[PBEsol] AuCuSn8 (space group C222): electronic density of states near the Fermi level (within about 0.2 eV) = 0.423 states/eV per atom
[revPBE] Sn3Ge4C (space group P3m1), -1.5% biaxial strain in the (10-10) plane: electronic density of states near the Fermi level (within about 0.2 eV) = 0.118 states/eV per atom
[LDA] LiZnAuSn (space group F-43m), at 4.5 GPa: electronic density of states near the Fermi level (within about 0.2 eV) = 0.206 states/eV per atom, average v_F = 11.06 10⁵ m/s
[PBE] CoMo3 (space group Immm) (remark: not the ground state): electronic density of states near the Fermi level (within about 0.2 eV) = 1.260 states/eV per atom, average v_F = 2.975 10⁵ m/s, maximum site-projected spin moment = 0.000 Bohr magnetons, spin polarization around the Fermi energy = -22.32 %
[SCAN] CdPbAs2 (space group No. 115), P = 4 GPa (remark: doubtful): electronic density of states near the Fermi level (within about 0.2 eV) = 0.110 states/eV per atom
[r2SCAN] NaAgSc2Te4 (space group No. 123): electronic density of states near the Fermi level (within about 0.2 eV) = 0.234 states/eV per atom
[r2SCAN] CaCdGeSe3 (space group No. 174): electronic density of states near the Fermi level (within about 0.2 eV) = 0.363 states/eV per atom
[PBE] VFeN2 (space group No. 115), -3% uniaxial strain parallel to [100]: electronic density of states near the Fermi level (within about 0.2 eV) = 0.793 states/eV per atom, average v_F = 2.261 10⁵ m/s, spin polarization around the Fermi energy = -1.20 %, maximum site-projected spin moment = 0.223 Bohr magnetons
[optB88-vdW] Ba2Si3Ge (space group No. 44), +1.5% uniaxial strain parallel to [010]: electronic density of states near the Fermi level (within about 0.2 eV) = 0.328 states/eV per atom, ΔE vs. the undeformed cell = 1.021 meV atom⁻¹, uniaxial stress (tension positive) = 0.811 GPa
[PBEsol] La3AlC (space group No. 221), (001) plane strained biaxially by -1.5% (remark: doubtful: the k-mesh, or the interpolation on it, may be too coarse): electronic density of states near the Fermi level (within about 0.2 eV) = 0.788 states/eV per atom
[PBE] SnPbGe2 (space group P-4m2), +1.5% uniaxial strain along [100], other dimensions held: electronic density of states near the Fermi level (within about 0.2 eV) = 0.140 states/eV per atom, ΔE vs. the undeformed cell = 1.367 meV atom⁻¹, uniaxial stress (tension positive) = 1.068 GPa
[LDA] TiC (space group P63mc) (remark: doubtful): electronic density of states near the Fermi level (within about 0.2 eV) = 0.127 states/eV per atom